HSE06 hybrid DFT gives Sn substituting for Bi in LiBaBi (space group P63/mmc) (1 in 8) (remark: doubtful: it includes the strain energy of another functional's geometry) a substitution energy of 1.74 eV.
r2SCAN meta-GGA predicts that S substituting for O in rutile VO2 (space group P42/mnm) (1 in 16) has a density of states within about 0.4 eV of the Fermi level of 0.227 states/eV per atom, a spin polarisation near the Fermi level of 98.79 %, a net spin moment of the cell of 8 μB and a largest spin moment on one atom of 1.123 μB.
Experiment gives Cu3AsSe4 (I-42m) a band gap of 0.88 eV (298 K). DFT (PBEsol) gives Cu3AsSe4 (space group Pmm2) a calculated band gap of 0.00 eV.
HSE06 hybrid DFT predicts that AlAu4Pd(010) (space group Amm2) (4.0 Å film) has a work function of 4.81 eV.
DFT (PBEsol) predicts that Br(S) in 3R-TiLiS2 (space group R-3m) (12.5% Br) has a density of states within about 0.4 eV of the Fermi level of 0.529 states/eV per atom.
HSE06 hybrid DFT predicts that CuNi4Co(101) (space group P4/mmm) (4.8 Å film) (remark: doubtful) has a work function of 4.13 eV.
DFT (PBEsol) gives Te(P) (site 1 of 2) in ordered GaP0.25As0.25Sb0.5 (space group Cm) (1 in 4) (remark: doubtful: it relaxed to a cell whose proportions differ from the given one's by over 8%) a calculated gap between filled and empty levels of 0.000 eV.
HSE06 hybrid DFT predicts that neutral H(i) in ZnZr6Sb2 (space group P31m) (27-atom cell) has a density of states within about 0.4 eV of the Fermi level of 0.398 states/eV per atom.